Calculated properties

(110)-oriented tetragonal Sc₄CoCu₃ surface (No. 123), film 8.9 angstroms in thickness; HISS (remark: doubtful); density of states within about 0.2 eV of the Fermi energy 0.507 states/eV per atom
(110)-oriented tetragonal Hf₂NbGe surface (No. 123), film 7.4 angstroms in thickness; PBEsol; surface formation energy 1.9 J/m²
monoclinic La₂C₂N₄O (No. 15), Br_O, 1 in every 6 substituted; r2SCAN; substitution energy E_sub 5.6 eV
tetragonal RhCo₈ (No. 139); r2SCAN; elastic constant C13 175.7 GPa; elastic constant C33 282.5 GPa; elastic constant C44 156.2 GPa; maximum local spin moment 1.988 Bohr magnetons; Poisson's ratio from the Hill-averaged bulk and shear moduli 0.290; longitudinal wave speed c_L in a polycrystal 6.092 km s⁻¹
MgCd4O5 (I-4), (100) surface, 15.7 Å film; HSE03; electron affinity (EA) 5.5 eV
rhombohedral Rb₄PbBr₆ (No. 167), neutral V_Br, 44 atoms/cell; r2SCAN; maximum change in position of a host atom 0.362 Å
orthorhombic TaMoRuCo₄Rh (No. 38); HISS+SOC; density of states within about 0.4 eV of the Fermi energy 0.380 states/eV per atom
tetragonal VTe₄ (No. 125), 2D sheet, 1L nanosheet; r2SCAN; total magnetic moment per atom 0.2 μ_B/atom
Ba3CaLa2N4 (Pm); rev-vdW-DF2; density of states within about 0.4 eV of the Fermi energy 0.324 states/eV per atom; mixing energy relative to Ca₂LaN₂ and Ba₂LaN₂ in the R-3m structure 7.980 meV per atom
orthorhombic ZrWGe (No. 62), neutral Heᵢ, 24 atoms/cell; HSE06; density of states within about 0.4 eV of the Fermi energy 0.331 states/eV per atom
orthorhombic titanium dichloride (TiCl₂) (No. 42); rev-vdW-DF2; cell volume per atom 19 Å^3/atom
orthorhombic La₃Pt₄Ge₄ (No. 71), neutral Ptᵢ, 33-atom supercell, referenced to the pure elements; WC (remark: doubtful: it includes the strain energy of another functional's geometry); formation energy E_f 0.0 eV
monoclinic HfNbC (No. 8); vdW-DF2; density of states within about 0.4 eV of the Fermi energy 0.715 states/eV per atom
(010)-oriented orthorhombic Ta₂WMo₂ surface (No. 42), film 4.6 angstroms in thickness; r2SCAN+SOC; density of states within about 0.2 eV of the Fermi energy 1.122 states/eV per atom
Si8Ge3C3Sn2 (Pm); PET-OMat-S (machine-learned potential); modulus of rigidity (Hill average) 50.63 GPa; Young's modulus (Voigt–Reuss–Hill average) 127.9 GPa; highest Gamma-point phonon wavenumber of the calculated cell 631.5 cm⁻¹; mixing energy relative to Si₄C₃Sn and Si₄Ge₃Sn in the R3m structure 152.1 meV per atom; Poisson's ratio from the Hill-averaged bulk and shear moduli 0.263; estimated Vickers hardness (empirical correlation) 7.646 GPa
triclinic Mg₂Hg₄S₂TeSe₃ (No. 1); PET-OMat-S+D3(BJ) (machine-learned potential); cell volume per atom 28 Å^3/atom